Computed values

1. LaTlF₄ [Pnma], temperature: 900, bands: hse06, carriers: electrons, doping: 19: strained cells' stresses (r2SCAN+rVV10) longitudinal modulus, as AMSET was given it 95 GPa
2. In2SbP [I-42d], (110) surface: r2SCAN+rVV10 surface energy 0.66 J/m²
3. Ag2HgSnTe2S2 [C2], (010) surface: DFT (r2SCAN) (remark: may be polar) surface energy 0.29 J/m²
4. Sr3P14 [P21/c], (011) surface: DFT (r2SCAN) ionization potential 5.08 eV
5. AlGaCu₂Te₄ [I4̄]: DFT (r2SCAN) shear modulus 28 GPa, Young's modulus 71 GPa
6. Zn₂GeSe₄ [I4̄2m]: r2SCAN+rVV10 energy of formation -0.60 eV per atom
7. La₄Ba₃O₉ [R3]: r2SCAN with the gap of HSE06, with independent particles highest principal refractive index at 532 nm 1.99
8. γ-Sr₂GeSe₄, temperature: 300: hybrid DFT (HSE06) lattice thermal conductivity along c at 300 K by the Boltzmann equation in HSE06 0.45 W/(m K)